DFT results

compound  space group  system  functional  remark  result
NbWAl6  Cmmm  Sn substituting for Al (site 1 of 3), 1 in 24  DFT (PBEsol)  doubtful  density of states within about 0.4 eV of the Fermi level 0.388 states/eV per atom
AlCo  R-3m  (11-20) surface plane, t<sub>film</sub> = 4.1 Å  DFT-LDA  -  density of states within about 0.2 eV of the Fermi level 1.385 states/eV per atom; spin polarisation near the Fermi level -47.25 %; largest spin moment on one atom 1.140 μB
Hf2Si  I4/mcm  neutral Hf vacancy, 24-atom cell  DFT-LDA  -  density of states within about 0.4 eV of the Fermi level 0.668 states/eV per atom
GeTe<sub>4</sub>Zr  Cmc2<sub>1</sub>  substitutional antimony on the tellurium site (site 1 of 4), 1/24 substitution  r2SCAN+D3(BJ)  -  substitution energy 1.0 eV
O<sub>4</sub>SiSn  P-42<sub>1</sub>m  neutral tin-on-silicon antisite, 24-atom host supercell  PBE0@PBE  -  calculated widest gap near the Fermi level 5.015 eV; calculated gap between filled and empty levels 5.015 eV
W3MoTe7Se  Pm  sheet, 2 layers  PBE+D3(BJ)  doubtful  work function 4.3 eV
N<sub>6</sub>Sc<sub>5</sub>Y  C2/m  (100) surface plane, t<sub>film</sub> = 14.6 Å  DFT (PBE)  -  work function 3.3 eV
Mo<sub>3</sub>Ti<sub>2</sub>  C2/m  -  DFT (PBEsol)  -  density of states within about 0.2 eV of the Fermi level 1.023 states/eV per atom
GeN<sub>4</sub>Si<sub>2</sub>  P2<sub>1</sub>/m  substitutional antimony on the germanium site, 1/4 substitution  B3LYP  -  calculated widest gap near the Fermi level 2.683 eV; calculated gap between filled and empty levels 0.000 eV
S<sub>4</sub>SeZn<sub>5</sub>  I-4  neutral sulfur vacancy, supercell size: 30 atoms, reference: pure elements  DFT (PBE)  -  defect formation energy 3.5 eV
GaIn<sub>3</sub>P<sub>3</sub>Sb  Pm  neutral native indium interstitial, 32-atom host supercell  HSE06 hybrid DFT  -  calculated gap between filled and empty levels 0.000 eV
HoSb<sub>2</sub>Sc  R-3m  -  DFT (PBEsol)  -  volume 27 Å³/atom
HfSSe  P-3m1  2D form, 4L  PBE+D3(BJ)  -  electron affinity 5.1 eV
BeCGeTe  I2<sub>1</sub>2<sub>1</sub>2<sub>1</sub>  neutral tellurium vacancy, 32-atom supercell, +3% in-plane biaxial strain, (010)-oriented in the ordered crystal's frame  DFT (PBE)  doubtful: the average over energy may be far from the value at the Fermi level itself, and can even change the other way  density of states within about 0.4 eV of the Fermi level 0.231 states/eV per atom
fcc Ag  -  -  AM05  doubtful  density of states within about 0.2 eV of the Fermi level 0.276 states/eV per atom
GaP  -  (110) film, about 10 Å thick, with N for the outermost P  DFT (PBEsol)  -  mean distance to the nearest neighbour 2.129 Å; height between the outermost atoms 6.739 Å; distance from a replaced site to the nearest atom of the rest of the film 1.921 Å